DFT results

Q: What does r²SCAN give for an In atom (with a share of the trapped electrons; neighbours O at 2.04, 2.14, 2.32 and 2.46 Å; nearest metal In at 2.84 Å; 3.39 Å from the defect) at interstitial H (charge -1; as a hydroxyl; nearest metals Ga at 2.3 Å, Ga at 2.3 Å, Zn at 2.4 Å, Zn at 2.5 Å and In at 3.2 Å) in amorphous InGaZnO4 (cooled at 270 K/ps) (remark: not checked against measurements; a learned potential made the glass; metals trap two of the electrons, and in HSE06 such forms are almost never as stable as charge +1; includes a lasting rearrangement of the glass; without the cell's charged background, about 0.2 eV higher per unit of positive charge; with the core hole its sign may differ)?
A: The ΔEB(In 1s, initial state) with respect to the pristine-film In average is 0.18 eV and the initial-state In 1s core-level shift (CLS) from the same atom's binding energy in the pristine structure is 0.08 eV.

Q: What does r²SCAN give for an In atom (bonded to 6 O; 4.00 Å from the defect) at an O vacancy (charge 0; the missing O was bonded to 3 In and 1 Zn; nearest metals In at 1.7 Å, In at 2.1 Å, Zn at 2.3 Å, In at 2.4 Å and Zn at 3.3 Å) in amorphous mixed oxide of indium, gallium and zinc in the atomic proportions 4:1:1 (remark: not checked against measurements; a learned potential made the glass; it may ionize in a larger cell; with the core hole its sign may differ)?
A: The ΔEB(In 1s, initial state) with respect to the pristine-film In average is -0.10 eV and the initial-state In 1s core-level shift (CLS) from the same atom's binding energy in the pristine structure is 0.05 eV.

Task: estimate the r²SCAN result for an In atom (bonded to 5 O; 2.97 Å from the defect) at an O vacancy (charge +2; the missing O was bonded to 1 In, 1 Ga and 1 Zn; nearest metals Zn at 2.1 Å, Ga at 2.4 Å, In at 2.5 Å, In at 3.0 Å and Zn at 3.0 Å) in amorphous mixed oxide of indium, gallium and zinc in the atomic proportions 4:2:3 (remark: not checked against measurements; a learned potential made the glass; without the cell's charged background, about 0.2 eV higher per unit of positive charge; with the core hole its sign may differ).
Answer: ΔEB(In 1s, initial state) with respect to the pristine-film In average -0.22 eV and initial-state In 1s core-level shift (CLS) from the same atom's binding energy in the pristine structure 0.12 eV

Q: What does r²SCAN give for an In atom (bonded to 6 O; 3.70 Å from the defect) at an O vacancy (charge +2; the missing O was bonded to 2 In, 1 Ga and 1 Zn; nearest metals Zn at 2.1 Å, In at 2.5 Å, In at 2.5 Å, Ga at 2.7 Å and In at 3.5 Å) in amorphous mixed oxide of indium, gallium and zinc in the atomic proportions 3:1:1 (remark: not checked against measurements; a learned potential made the glass; includes a lasting rearrangement of the glass; without the cell's charged background, about 0.2 eV higher per unit of positive charge; with the core hole its sign may differ)?
A: The ΔEB(In 1s, initial state) with respect to the pristine-film In average is -0.16 eV and the initial-state In 1s core-level shift (CLS) from the same atom's binding energy in the pristine structure is -0.08 eV.

Task: estimate the r²SCAN result for an In atom (bonded to 6 O; 3.92 Å from the defect) at an O vacancy holding one H (charge +1; as H on metal; the missing O was bonded to 4 In; nearest metals In at 1.9 Å, In at 2.2 Å, In at 2.3 Å, In at 2.5 Å and In at 3.7 Å) in amorphous In2O3 (remark: not checked against measurements; a learned potential made the glass; without the cell's charged background, about 0.2 eV higher per unit of positive charge; with the core hole its sign may differ).
Answer: ΔEB(In 1s, initial state) with respect to the pristine-film In average -0.27 eV and initial-state In 1s core-level shift (CLS) from the same atom's binding energy in the pristine structure 0.02 eV

Task: estimate the r²SCAN result for an In atom (bonded to 6 O; 3.81 Å from the defect) at an O vacancy holding one H (charge +1; as H on metal; the missing O was bonded to 3 In and 1 Zn; nearest metals In at 2.0 Å, In at 2.3 Å, In at 2.5 Å, Zn at 2.6 Å and Zn at 2.6 Å) in In-Zn-O in the amorphous phase (In:Zn at. ratio 1:1) (remark: not checked against measurements; a learned potential made the glass; without the cell's charged background, about 0.2 eV higher per unit of positive charge; with the core hole its sign may differ).
Answer: ΔEB(In 1s, initial state) with respect to the pristine-film In average -0.64 eV and initial-state In 1s core-level shift (CLS) from the same atom's binding energy in the pristine structure -0.01 eV

Task: estimate the r²SCAN result for an In atom (bonded to 6 O; 3.46 Å from the defect) at interstitial H (charge -1; as a hydroxyl; nearest metals Ga at 2.4 Å, Ga at 2.5 Å, In at 2.7 Å, Ga at 2.8 Å and In at 3.0 Å) in In-Ga-O in the amorphous phase (In:Ga at. ratio 3:1) (remark: not checked against measurements; a learned potential made the glass; it may ionize in a larger cell; metals trap two of the electrons, and in HSE06 such forms are almost never as stable as charge +1; includes a lasting rearrangement of the glass; without the cell's charged background, about 0.2 eV higher per unit of positive charge; with the core hole its sign may differ).
Answer: ΔEB(In 1s, initial state) with respect to the pristine-film In average -0.25 eV and initial-state In 1s core-level shift (CLS) from the same atom's binding energy in the pristine structure -0.29 eV

Q: What does r²SCAN give for an In atom (bonded to 6 O; to 5 O without the defect; 3.76 Å from the defect) at interstitial H (charge -1; as a hydroxyl; nearest metals In at 2.6 Å, In at 2.6 Å, In at 2.8 Å, In at 2.9 Å and In at 3.0 Å) in amorphous mixed oxide of indium, gallium and zinc in the atomic proportions 10:1:1 (remark: not checked against measurements; a learned potential made the glass; it may ionize in a larger cell; metals trap two of the electrons, and in HSE06 such forms are almost never as stable as charge +1; includes a lasting rearrangement of the glass; without the cell's charged background, about 0.2 eV higher per unit of positive charge; with the core hole its sign may differ)?
A: The ΔEB(In 1s, initial state) with respect to the pristine-film In average is -0.27 eV and the initial-state In 1s core-level shift (CLS) from the same atom's binding energy in the pristine structure is -0.29 eV.

Q: What does r²SCAN give for an In atom (bonded to 6 O; 2.79 Å from the defect) at interstitial H (charge -1; as H on metal; nearest metals In at 1.9 Å, In at 2.0 Å, In at 2.8 Å, In at 3.1 Å and In at 3.4 Å) in amorphous In-Ga-Zn oxide (In:Ga:Zn = 2:2:1) (remark: not checked against measurements; a learned potential made the glass; usually not the lowest form at this charge; without the cell's charged background, about 0.2 eV higher per unit of positive charge; with the core hole its sign may differ)?
A: The ΔEB(In 1s, initial state) with respect to the pristine-film In average is -0.20 eV and the initial-state In 1s core-level shift (CLS) from the same atom's binding energy in the pristine structure is 0.23 eV.

Task: estimate the r²SCAN result for an In atom (bonded to 5 O; 3.75 Å from the defect) at an O vacancy (charge 0; the missing O was bonded to 1 Ga and 2 Zn; nearest metals Ga at 1.6 Å, Zn at 1.6 Å, Zn at 2.8 Å, Zn at 3.0 Å and Zn at 3.3 Å) in amorphous In-Ga-Zn oxide (In:Ga:Zn = 2:1:1) (remark: not checked against measurements; a learned potential made the glass; with the core hole its sign may differ).
Answer: ΔEB(In 1s, initial state) with respect to the pristine-film In average -0.03 eV and initial-state In 1s core-level shift (CLS) from the same atom's binding energy in the pristine structure 0.02 eV

Task: estimate the r²SCAN result for an In atom (bonded to 6 O; 2.67 Å from the defect) at interstitial H (charge +1; as a hydroxyl; nearest metals In at 2.6 Å, In at 2.7 Å, In at 2.9 Å, In at 3.0 Å and In at 3.2 Å) in amorphous In-Zn oxide (In:Zn = 5:1) (remark: not checked against measurements; a learned potential made the glass; without the cell's charged background, about 0.2 eV higher per unit of positive charge; with the core hole its sign may differ).
Answer: ΔEB(In 1s, initial state) with respect to the pristine-film In average 0.23 eV and initial-state In 1s core-level shift (CLS) from the same atom's binding energy in the pristine structure 0.24 eV

Q: What does r²SCAN give for an In atom (bonded to 6 O; 3.69 Å from the defect) at an O vacancy holding two H (charge +2; as one H on metal and a hydroxyl; the missing O was bonded to 2 In and 2 Zn; nearest metals Zn at 1.9 Å, In at 2.0 Å, In at 2.3 Å, Zn at 3.0 Å and Zn at 3.5 Å) in In-Zn-O in the amorphous phase (In:Zn at. ratio 1:2) (remark: not checked against measurements; a learned potential made the glass; without the cell's charged background, about 0.2 eV higher per unit of positive charge; with the core hole its sign may differ)?
A: The ΔEB(In 1s, initial state) with respect to the pristine-film In average is -0.07 eV and the initial-state In 1s core-level shift (CLS) from the same atom's binding energy in the pristine structure is -0.02 eV.

Task: estimate the r²SCAN result for an In atom (bonded to 6 O; 3.95 Å from the defect) at an O vacancy holding two H (charge 0; as two H on metals; the missing O was bonded to 2 In and 1 Zn; nearest metals In at 2.1 Å, In at 2.1 Å, Zn at 2.2 Å, In at 3.2 Å and Zn at 3.2 Å) in amorphous mixed oxide of indium, gallium and zinc in the atomic proportions 5:1:3 (remark: not checked against measurements; a learned potential made the glass; with the core hole its sign may differ).
Answer: ΔEB(In 1s, initial state) with respect to the pristine-film In average 0.39 eV and initial-state In 1s core-level shift (CLS) from the same atom's binding energy in the pristine structure 0.02 eV

Task: estimate the r²SCAN result for an In atom (bonded to 5 O; to 6 O without the defect; 2.44 Å from the defect) at an O vacancy holding one H (charge -1; as H on metal; the missing O was bonded to 1 In, 1 Ga and 1 Zn; nearest metals Zn at 1.5 Å, Ga at 1.6 Å, In at 2.4 Å, Ga at 3.1 Å and Zn at 3.3 Å) in amorphous mixed oxide of indium, gallium and zinc in the atomic proportions 1:3:2 (remark: not checked against measurements; a learned potential made the glass; the structure isn't a minimum in HSE06; metals trap two of the electrons, and in HSE06 such forms are almost never as stable as charge +1; without the cell's charged background, about 0.2 eV higher per unit of positive charge; with the core hole its sign may differ).
Answer: ΔEB(In 1s, initial state) with respect to the pristine-film In average 0.38 eV and initial-state In 1s core-level shift (CLS) from the same atom's binding energy in the pristine structure 0.33 eV

Q: What does r²SCAN give for an In atom (bonded to 6 O; 3.37 Å from the defect) at an O vacancy holding one H (charge +1; as H on metal; the missing O was bonded to 1 In and 2 Ga; nearest metals Ga at 2.1 Å, Ga at 2.4 Å, In at 2.7 Å, Zn at 3.2 Å and Zn at 3.2 Å) in amorphous mixed oxide of indium, gallium and zinc in the atomic proportions 2:1:2 (remark: not checked against measurements; a learned potential made the glass; without the cell's charged background, about 0.2 eV higher per unit of positive charge; with the core hole its sign may differ)?
A: The ΔEB(In 1s, initial state) with respect to the pristine-film In average is -0.02 eV and the initial-state In 1s core-level shift (CLS) from the same atom's binding energy in the pristine structure is 0.34 eV.